| formula | space group | system | method | calculated bandgap energy [eV] |
|---|---|---|---|---|
| ZnBeSe2 | I-42d | +3% shear strain between [110] and [001] | HSE06 | 3.5 |
| IrCd2 | Fm-3m | - | HSE06 | 0.0 |
| B4P2AsSb | No. 115 | under uniaxial strain of -1.5% in the [001] direction | PBE0 | 2.0 |
| Sn3GeS2Se6 | P3m1 | -0.8% biaxial strain in the (0001) plane | HSE06+D3(BJ) | 0.7 |